DFT results

Within r2SCAN, L1₂-ordered AgPt₃ is found to have a spin polarization of the current (negative for minority spin) of 0.00 %, a lowest plasma frequency ωp along any direction of 6.48 eV, a highest Drude plasma frequency along any direction of 6.48 eV, a resistivity × mean free path (ρλ) of 7.1 10⁻¹⁶ Ω m², a ρλ figure of merit along the optimum axis of 7.1 10⁻¹⁶ Ω m² and a (ρλ)_max (worst axis) of 7.1 10⁻¹⁶ Ω m².

B₂Mo₂Ta (P4/mbm) was studied in r2SCAN, where its spin polarization of the current (negative for minority spin) equals 0.00 %, its lowest plasma frequency ωp along any direction equals 4.55 eV, its highest Drude plasma frequency along any direction equals 5.27 eV, its resistivity × mean free path (ρλ) equals 10.4 10⁻¹⁶ Ω m², its ρλ figure of merit along the optimum axis equals 10.3 10⁻¹⁶ Ω m² and its (ρλ)_max (worst axis) equals 10.7 10⁻¹⁶ Ω m².

Within r²SCAN+rVV10, TlSe-type In₀.₅Ga₀.₅Te (I4/mcm) is found to have a spin polarization of the current (negative for minority spin) of 0.00 %, an rms Fermi velocity of 2.76 10⁵ m/s, a lowest plasma frequency ωp along any direction of 0.39 eV, a resistivity × mean free path (ρλ) of 429.8 10⁻¹⁶ Ω m², a ρλ figure of merit along the optimum axis of 336.0 10⁻¹⁶ Ω m² and a (ρλ)_max (worst axis) of 972.4 10⁻¹⁶ Ω m².

Within r2SCAN, As₂GeSc₃ (Immm) is found to have a spin polarization of the current (negative for minority spin) of 0.00 %, a lowest plasma frequency ωp along any direction of 3.22 eV, a highest Drude plasma frequency along any direction of 4.30 eV, a resistivity × mean free path (ρλ) of 21.4 10⁻¹⁶ Ω m², a ρλ figure of merit along the optimum axis of 16.8 10⁻¹⁶ Ω m² and a (ρλ)_max (worst axis) of 29.0 10⁻¹⁶ Ω m².